At the r²SCAN level, tetragonal NaBeP (sodium beryllium phosphide) [#129] shows an ε∞ of 6.66, a wavenumber of the lowest optical phonon at the Γ point of 161 cm-1, a maximum zone-center phonon frequency with LO-TO splitting of 607 cm-1 and a reciprocal effective permittivity for polarons (1/ε∞ − 1/ε0) of 0.0661.
According to r²SCAN, calcite-type ScBO3 [R-3c] has an ε∞ of 3.63.
At the r²SCAN level, LiSbO3 [Pnna] shows an ε∞ of 3.55, a wavenumber of the lowest optical phonon at the Γ point of 84 cm-1, a maximum zone-center phonon frequency with LO-TO splitting of 792 cm-1, an ω_min of the polar optical modes of 98 cm-1 and a zero-frequency birefringence of 0.17.
According to r²SCAN, tetragonal Pb2Si5O12 [#82] has an ε∞ of 2.63, a wavenumber of the lowest optical phonon at the Γ point of -25 cm-1 and a maximum zone-center phonon frequency with LO-TO splitting of 1261 cm-1.
At the r²SCAN level, tetragonal Na2ZnGeS4 [#82] shows an ε∞ of 4.32, a min. optical phonon freq. of 83 cm-1, a maximum zone-center phonon frequency with LO-TO splitting of 422 cm-1 and a vibrational frequency of sodium moving in phase with its own copies of 157 cm-1.
According to r²SCAN, K2SrBe2H8 [R-3m] has an ε∞ of 3.08.
According to HSE, cubic KTl2InF6 (potassium thallium indium fluoride) [#225] has an ε∞ of 2.46, a wavenumber of the lowest optical phonon at the Γ point of -88 cm-1 and a maximum zone-center phonon frequency with LO-TO splitting of 513 cm-1.
At the r²SCAN level, tetragonal NaInCl2 (sodium indium chloride) [#123] shows an ε∞ of 4.53.
At the r²SCAN level, hexagonal KAgTe (potassium silver telluride) [#194] shows an ε∞ of 6.68.
Experimentally, PbI2 (2H, P-3m1) has an electronic permittivity of 6.1 (in the basal plane). At the r²SCAN level, cubic PbI2 (lead iodide) [#225] shows an ε∞ of 6.63.
According to r²SCAN, K3NaBe2F8 [P-3m1] has an ε∞ of 1.91.
According to r²SCAN, monoclinic PdPtGe2Se2 [#4] has an ε∞ of 24.72.
At the r²SCAN level, Li2(N3)Cl [C2/m] shows an ε∞ of 2.71, a min. optical phonon freq. of 39 cm-1, a maximum zone-center phonon frequency with LO-TO splitting of 2262 cm-1 and a vibrational frequency of lithium moving in phase with its own copies of 279 cm-1.
At the r²SCAN level, orthorhombic CsLuO2 (cesium lutetium oxide) [#46] shows an ε∞ of 3.17, a wavenumber of the lowest optical phonon at the Γ point of -32 cm-1 and a maximum zone-center phonon frequency with LO-TO splitting of 728 cm-1.
At the r²SCAN level, K3Y2V3O12 [Ia-3d] shows an ε∞ of 3.43, a min. optical phonon freq. of 66 cm-1, a maximum zone-center phonon frequency with LO-TO splitting of 924 cm-1 and a wavenumber span over which the real part of the dielectric function ε1 is negative, within 770 to 1250 cm⁻¹ of 132 cm-1.
According to HSE, Ba(N3)2 [C2/m] has an ε∞ of 2.62, a wavenumber of the lowest optical phonon at the Γ point of 67 cm-1 and a maximum zone-center phonon frequency with LO-TO splitting of 2320 cm-1.